Computed values

When the reaction [C2H3O2]* + Hf(MeCp)2Me2 → Me* + [C2H3O2]Hf(MeCp)2Me (Hf(MeCp)2Me2 = dimethylbis(methylcyclopentadienyl)hafnium) at a full inhibitor layer of acetic acid (bound by AcOH + OH* → C2H3O2* + H2O; 3.4 per nm²), less one molecule per cell, on amorphous SiO2 film surface with an areal OH density of 4.1/nm² (1.45 nm² supercell) is calculated with optB88-vdW//r2SCAN+rVV10 (remark: not checked against measurements; one patch of a glass that a learned potential made; the slab has a lower form), the reaction energy (from the separated reactants to the adsorbed products) is -2.04 eV and the reaction energy (from the separated reactants to the separated products) is -0.71 eV.
We ran r2SCAN+rVV10//rev-vdW-DF2 on the elementary step CCHCCHO* + * → CCHCCO* + H* on Ru(10-15) (remark: not checked against measurements) and found that its reaction energy (each species adsorbed separately) is 0.08 eV.
We ran optB88-vdW//r2SCAN+rVV10 on the reaction GaMe3 → C3H8Ga* + H* (by C-H scission; GaMe3 = trimethylgallium) at a full inhibitor layer of butanethiol (bound by BuSH → C4H9S* + ½ H2; 5.9 per nm²), less one molecule per cell, on clean (110) surface of molybdenum (1.54 nm² supercell) (remark: not checked against measurements; other bonds change too) and found that its reaction energy (from the separated reactants to the adsorbed products) is -0.69 eV.
When dissociation of adsorbed cyclo[C(CH2CH3)(O)CHCHCHCH] into cyclo[C(CH2CH3)(O)CHCCHCH]* and H* on Ir(211) is calculated with rev-vdW-DF2 (remark: not checked against measurements), the reaction energy (each species adsorbed separately) is 0.40 eV.